{"compound": "Ga4GePd3Sr2", "space_group": "No. 115", "method": "r2SCAN", "real permittivity ε′ at 633 nm": -12, "imaginary part of the dielectric constant at a wavelength of 633 nm": 17}
{"compound": "Au4Br3Cs8H", "space_group": "No. 166", "method": "r2SCAN+rVV10", "volume per atom [Å^3/atom]": 45.0}